Calculated properties

BaCaAuSb (F-43m) / r2SCAN+SOC / r2SCAN gap with SOC: 0.71 eV
K2Li2NpS4 (C2/m) / r²SCAN / J_s: 0.17 T
TaNbSi2As2 (P4mm) / r²SCAN / mean Bader atomic volume of tantalum: 13.7 Å3 / mean Bader atomic volume of niobium: 13.6 Å3 / mean Bader atomic volume of silicon: 15.2 Å3 / mean Bader atomic volume of arsenic: 19.5 Å3
NaTi3F10 (Fdd2) / r2SCAN+U / atomic volume: 14.4 Å^3/atom